Crystal, Space group, Functional, Re(ε) at 633 nm, "Optical dielectric constant (imaginary part, 633 nm)"
Na2Tl, C2221, r2SCAN meta-GGA, -11, 19
orthorhombic GaIn3IrSr, "Pmma, #51", r2SCAN meta-GGA, 0.17, 31
tetragonal AuLa2Pt3Sn4, "P-4m2, #115", r2SCAN meta-GGA, -0.99, 17
LiBa2Pd4Bi3, P-4m2, r2SCAN+rVV10, -1.7, 10